Task: estimate the result of a mean-field microkinetic model on optB88-vdW//rev-vdW-DF2 (worse than guessing on published processes) for Ru growth on Ru(101̄5) by thermal ALD, half-cycle A: Ru(chd)(CO)₃, half-cycle B: HCOOH (doses: 10 Pa for 2 s then 100 Pa for 10 s, with 5 s purges, chd: 1,3-cyclohexadiene) (remark: this model missed its lab check; every site acts as a step edge in the model; the precursor already loosens a ligand as it lands; the model has no sink for the precursor's carbon, so any that stays limits growth; unlimited, CVD-like growth from an endless supply of gas, with solid C favoured).
Answer: net number of Ru atoms deposited per unit area per cycle at 300 °C 11000 atoms/nm² and net number of Ru atoms deposited per unit area per cycle at 400 °C 16000 atoms/nm²